DFT results

r2SCAN+rVV10 gives a free-standing (101) film of 6 cation layers cut from anatase (I41/amd) TiO2 (2×1 cell, bare, doped with 1 Ta for Ti and 1 N for O per 39 Å² cell, dopants in the outermost cation layer) (remark: not checked against measurements) a solution energy (taking up monoclinic TaON and giving off rutile TiO2) of 0.233 eV per Ta and a change in vacuum-level discontinuity on dopant incorporation (surface near the dopants minus remote surface) of -0.08 eV.

PBEsol on r2SCAN+rVV10 geometries predicts that an unsupported (-111) nanosheet comprising 6 cationic layers of m-ZrO2 (P21/c) (clean, 1 Ta in place of Zr plus 1 N in place of O per 44 Å² surface cell, dopants in the second cation layer) (remark: not checked against measurements) has a Ta substitution energy, monoclinic TaON in, monoclinic ZrO2 out of 0.299 eV per Ta and a change in vacuum-level discontinuity on dopant incorporation (surface near the dopants minus remote surface) of 0.11 eV.